Calculated properties

Sr₂PtNiO₆ (R3̄), neutral O vacancy, periodic cell with 40 atoms
functional: PBE0
remark: doubtful
calculated maximum bandgap in the neighbourhood of the Fermi energy: 1.239 eV
calculated energy separation between the highest filled and lowest empty states: 1.239 eV

Zr4Ag (I4/mmm)
functional: PET-OMat-S (machine-learned potential)
ΔHf: -0.1 eV/atom

BaSi2 (P4332), Ge substituting for Si, 1 in 32
functional: HSE06 hybrid DFT
ΔE_sub: -0.2 eV

Cs2TlMnCl6 (Fm-3m), (110) surface, 11.2 Å film
functional: HSE06 hybrid DFT
electronic density of states near the Fermi level (within about 0.2 eV): 0.104 states/eV per atom
spin polarization P close to the Fermi level: 100 %
largest on-site spin moment: 4.464 μB